DFT results

Ti8H (P-3m1) | r²SCAN | density: 4.55 g/cm³ | energy above competing phases: 48 meV/atom | cohesive energy: 4.47 eV/atom | states at Fermi level: 1.05 per eV per atom
Sr5Si2N6 (C2/c) | r²SCAN | bulk modulus: 90 GPa